{"compound": "lone V atom on a free-standing 1H-MoS2 sheet, one layer thick, with Re substituting for one Mo", "method": "r2SCAN+rVV10", "remark": "this method missed its lab check; a lower state that displaces an atom of the sheet isn't counted", "E_ads at the most favorable site, referenced to the isolated atom, positive for binding [eV]": 3.31, "most favorable site energy measured from bulk vanadium [eV]": 1.60, "energy change from an adatom on the pristine sheet to the most stable site [eV]": -0.87}
{"compound": "Mo", "space_group": "Im-3m", "system": "C-H pair (interstitial C and interstitial H), 108-site supercell", "method": "PBEsol on rescaled r2SCAN geometries", "remark": "not checked against measurements; the interaction reaches far, so further shells and periodic images may matter", "binding energy (most stable structure identified, positive for attraction and negative for repulsion) [eV]": 0.102}
{"compound": "Rh", "space_group": "Fm-3m", "system": "H-N pair (interstitial H and interstitial N), 108-site supercell, 2.80 Å apart, sharing 2 host neighbours, H beside 6 Rh, N beside 6 Rh", "method": "RPBE on rescaled r2SCAN geometries", "remark": "not checked against measurements", "binding energy of the complex (positive if association is favoured) [eV]": -0.031}
{"compound": "CuAl2", "space_group": "I4/mcm", "system": "Ru-C pair (Ru on Cu's site and interstitial C), θ phase, supercell of 96 sites, pair separation 5.74 Å, no common host neighbour, C coordinated by 4 Al", "method": "r²SCAN", "remark": "not checked against measurements; may not be converged with the k-mesh", "binding energy of the complex (positive if association is favoured) [eV]": -0.022}
{"compound": "Ru", "space_group": "P63/mmc", "system": "H-N pair (interstitial H and interstitial N), 96-site cell, pair separation 2.42 Å, 3 common host neighbours, H with 6 and N with 6 Ru neighbours", "method": "PBEsol on rescaled r2SCAN geometries", "remark": "not checked against measurements", "binding energy of the complex (positive if association is favoured) [eV]": -0.126}
{"compound": "Zr adatom on a free-standing 1H-MoSe2 monolayer containing a single top-layer Se vacancy", "method": "HSE06+rVV10 on r2SCAN+rVV10 geometries", "remark": "the same calculation in r2SCAN+rVV10 missed its lab check", "E_ads at the most favorable site, referenced to the isolated atom, positive for binding [eV]": 7.22, "energy change from an adatom on the pristine sheet to the most stable site [eV]": -4.65}
{"compound": "Re single atom + V_Se(top) + V_Se(bottom), same column, in free-standing 1H-MoSe2 monolayer", "method": "rev-vdW-DF2 on r2SCAN+rVV10 geometries", "remark": "the same calculation in r2SCAN+rVV10 missed its lab check", "E_ads at the most favorable site, referenced to the isolated atom, positive for binding [eV]": 5.17, "relative energy of the permeation transition state (reference: isolated atom) [eV]": -3.92, "energy change from an adatom on the pristine sheet to the most stable site [eV]": -3.77, "saddle-point energy for permeation through the sheet, relative to an adatom on the pristine sheet [eV]": -2.52}
{"compound": "Al", "space_group": "Fm-3m", "system": "Co-N pair (Co on Al's site and interstitial N), 108-site supercell, pair distance 1.96 Å, no shared host neighbors, N coordinated to 3 Al", "method": "RPBE on rescaled r2SCAN geometries", "remark": "not checked against measurements", "binding energy of the complex (positive if association is favoured) [eV]": -0.512}
{"compound": "RuAl", "space_group": "Pm-3m", "system": "Ti-C pair (Ti on Al's site and interstitial C), CsCl type structure, 108-site supercell, 3.39 Å apart, sharing 2 host neighbours, C beside 2 Al and 4 Ru", "method": "RPBE on rescaled r2SCAN geometries", "remark": "not checked against measurements", "binding energy of the complex (positive if association is favoured) [eV]": -0.008}
{"compound": "one Sr atom on free-standing monolayer 1H-MoSe2 with a vacancy of one Mo and all its six Se neighbours", "method": "r2SCAN+rVV10", "remark": "this method missed its lab check; the empty opening is metastable", "E_ads at the most favorable site, referenced to the isolated atom, positive for binding [eV]": 5.62, "relative energy of the permeation transition state (reference: isolated atom) [eV]": -5.08, "most favorable site energy measured from bulk strontium [eV]": -3.64, "energy at the through-sheet saddle point with respect to bulk strontium [eV]": -3.10, "energy change from an adatom on the pristine sheet to the most stable site [eV]": -4.16, "saddle-point energy for permeation through the sheet, relative to an adatom on the pristine sheet [eV]": -3.62}
{"compound": "NiSi", "space_group": "Pnma", "system": "Ge-C pair (Ge on Si's site and C off-centre on a vacant Ni site), MnP-type structure, 96-site supercell, pair separation 4.18 Å, lattice-site separation 3.48 Å, no shared host neighbors, C coordinated by 4 Si and 1 Ni", "method": "r²SCAN", "remark": "not checked against measurements; may include binding to the vacancy beside C", "binding energy of the complex (positive if association is favoured) [eV]": -0.022}
{"compound": "one rhenium atom on an unsupported 1T-HfSe2 monolayer with two selenium vacancies, one on each side, at the closest possible distance", "method": "RPBE on r2SCAN+rVV10 geometries", "remark": "the same calculation in r2SCAN+rVV10 missed its lab check; may not be converged; the empty opening is metastable", "E_ads at the most favorable site, referenced to the isolated atom, positive for binding [eV]": 4.82, "relative energy of the permeation transition state (reference: isolated atom) [eV]": -3.78, "energy change from an adatom on the pristine sheet to the most stable site [eV]": -1.56, "saddle-point energy for permeation through the sheet, relative to an adatom on the pristine sheet [eV]": -0.53}
{"compound": "one F guest atom on free-standing monolayer h-BN containing a four-atom pore (one N site and its three neighbours) whose 6 rim atoms each bear one H", "method": "HSE06-D3(BJ) on r2SCAN+rVV10 geometries", "remark": "barely checked against measurements", "adsorption energy E_ads at the most favourable site (referenced to the free atom, positive means bound) [eV]": 1.63, "formation energy at the deepest site with ½ F2 as reference [eV]": -0.87, "deepest-site energy with respect to the adsorbed atom on the undefected layer [eV]": -0.54}
{"compound": "Cu", "space_group": "Fm-3m", "system": "Ir-N pair (Ir on Cu's site and interstitial N), 3.16 Å pair in a 108-site cell, 3 host atoms common to both first shells, N–Cu coordination number 6", "method": "RPBE on rescaled r2SCAN geometries", "remark": "not checked against measurements", "binding energy of the complex (positive if association is favoured) [eV]": -0.140}
{"compound": "single Cl atom on a pristine freestanding 1H-MoS2 monolayer", "method": "HSE06-D3(BJ) on r2SCAN+rVV10 geometries", "remark": "barely checked against measurements", "adsorption energy E_ads at the most favourable site (referenced to the free atom, positive means bound) [eV]": 0.80, "formation energy at the deepest site with ½ Cl2 as reference [eV]": 0.52}
{"compound": "single Cd atom on freestanding monolayer 1H-WS2 with one W and three adjacent S atoms removed from the upper face", "method": "HSE06+rVV10 on r2SCAN+rVV10 geometries", "remark": "the same calculation in r2SCAN+rVV10 missed its lab check", "E_ads at the most favorable site, referenced to the isolated atom, positive for binding [eV]": 1.10, "relative energy of the permeation transition state (reference: isolated atom) [eV]": -0.63, "energy change from an adatom on the pristine sheet to the most stable site [eV]": -0.88, "saddle-point energy for permeation through the sheet, relative to an adatom on the pristine sheet [eV]": -0.40}